Within r²SCAN-L, TaRhCu4 [No. 216] is found to have a mean density of states in a window of roughly ±0.2 eV centred on EF of 0.312 states/eV per atom. Within r²SCAN+rVV10, Sn2SeTe [No. 31] (+0.8% axial strain in the [100] direction) is found to have a volume per atom of 30.1 Å³ per atom. Within r²SCAN, ZrNbSi2As2 [No. 99] is found to have a bulk elastic modulus of 143 GPa. CoPt [No. 164] (under biaxial strain of +1% in the (0001) plane) was studied in PBEsol+SOC, where its net magnetization equals 1.04 μB per atom. When unstrained CoPt (tetragonal, P4/mmm) is measured, the saturation moment per atom is 1.18 μB. BaPbSnO4 [No. 36] was studied in PBEsol, where its electron effective mass m* equals 0.49 m_e. Within r²SCAN, FeCo2Al3 [No. 139] (remark: doubtful: the average over energy may be far from the value at the Fermi level itself, and can even change the other way) is found to have a mean density of states in a window of roughly ±0.4 eV centred on EF of 0.537 states/eV per atom. Within r²SCAN, TaCo6Al5 [Cmmm] is found to have a lattice constant a of 4.074 angstrom, a cell length b of 12.20 angstrom, a c-axis length of 5.754 angstrom, a ρ_calc of 7.773 g/cc and a mean NN distance of 2.474 angstrom. Within PET-MAD-S 1.6 (machine-learned potential), HfVSb [No. 139] is found to have an arithmetic mean of the Voigt and Reuss shear moduli of 36.63 GPa, a Hill-averaged Young's modulus of 99.30 GPa, an elastic stiffness constant C11 of 126.7 GPa, an elastic stiffness constant C12 of 89.27 GPa, an elastic stiffness constant C13 of 104.8 GPa and an elastic stiffness constant C33 of 240.2 GPa. FeCo4Ni3 [No. 25] was studied in AM05, where its mean density of states in a window of roughly ±0.2 eV centred on EF equals 1.071 states/eV per atom, its spin polarization near EF equals -69.64 % and its maximum local spin moment equals 2.446 Bohr magnetons. Within N12, LiNbPtZn [No. 216] is found to have a bulk elastic modulus of 157 GPa. Within WC, FePt (iron platinum) [No. 221] (remark: not the ground state) is found to have a mean density of states in a window of roughly ±0.2 eV centred on EF of 1.363 states/eV per atom, an average Fermi velocity of 3.230 10⁵ m/s, a spin polarization near EF of -80.54 % and a maximum local spin moment of 2.964 Bohr magnetons. Measurements on FePt (CuAuI type, P4/mmm) find an ordered moment of 2.8 μB (for Fe, 300 K, ordered, moment parallel to c, neutron diffraction). TiPtTe4 [P2/m] was studied in r²SCAN+rVV10, where its mean density of states in a window of roughly ±0.2 eV centred on EF equals 0.516 states/eV per atom. NaFeH3 [No. 194] (90° spiral spin structure) was studied in AM05, where its maximum local spin moment equals 0.989 Bohr magnetons. Within HSE06, SnCd3S4 [No. 6] is found to have a ρ_calc of 4.566 g/cc, a mean NN distance of 2.559 angstrom, a lattice constant a of 7.247 angstrom, a cell length b of 4.125 angstrom, a c-axis length of 7.175 angstrom and a β (conventional cell) of 97.84 °. Ag2UF6 [No. 189] was studied in r²SCAN (remark: doubtful; without LO-TO splitting), where its highest Γ-point phonon frequency equals 462 1/cm. LaRuZn4 [No. 216] was studied in PET-OMAD-S (machine-learned potential), where its formation energy per atom equals -0.16 eV atom⁻¹. Within PET-MAD-S 1.6 (machine-learned potential), LiAgScAlSe4 [Aem2] is found to have a speed of sound (shear waves, polycrystal) of 1.563 km s⁻¹ and a Debye temperature derived from elastic moduli of 178.5 K. Nb4FeIr3 [No. 139] was studied in optB88-vdW, where its mean density of states in a window of roughly ±0.2 eV centred on EF equals 0.993 states/eV per atom. Within SevenNet-0+D3(BJ) (machine-learned potential), SiP2O6F2 [No. 147] is found to have an elastic stiffness constant C44 of 19.08 GPa and a polycrystalline Poisson's ratio ν (Hill average) of 0.073. Within TPSS, Rb2PbTe2 [No. 72] is found to have a direction-averaged hole mass mh (harmonic mean) of 1.734 m_e. Within HSE06, CrFeIr2 [No. 47] (under biaxial strain of +1% in the (001) plane) is found to have a mean density of states in a window of roughly ±0.2 eV centred on EF of 0.434 states/eV per atom and a spin polarization near EF of -26.27 %. TiCoAl2 [No. 123] was studied in PBEsol, where its volume per atom equals 13.5 Å³ per atom. Within PET-OMat-S (machine-learned potential), Mn4Be3S6Se [No. 160] is found to have an arithmetic mean of the Voigt and Reuss shear moduli of 24.12 GPa, a Hill-averaged Young's modulus of 62.95 GPa, an elastic stiffness constant C11 of 84.74 GPa, an elastic stiffness constant C12 of 27.56 GPa, an elastic stiffness constant C13 of 35.85 GPa and an elastic stiffness constant C33 of 128.0 GPa. Within HSEsol, Na2ZnBr4 [No. 65] (under biaxial strain of +1% in the (001) plane) is found to have a computed Eg^dir of 4.365 eV.